We ran r²SCAN on As1 Co2 La1 N1 (No. 63) and found that its magnetic moment per atom is 0.00 μ_B/atom.

We ran r²SCAN+U on Ba1 Fe4 O7 Y1 (No. 5) and found that its magnetic moment per atom is 0.00 μ_B/atom.

When Bi2 Ca1 Np1 O8 (No. 65) is calculated with r²SCAN, the magnetic moment per atom is 0.09 μ_B/atom.

When Cr1 F6 Fe1 Tl1 (No. 9) is calculated with r²SCAN+U, the magnetic moment per atom is 0.78 μ_B/atom.